DFT results

[r²SCAN+rVV10] BaSnS (P4/nmm), (102) surface (remark: perhaps lowered by a distortion): surface energy = 0.22 J/m2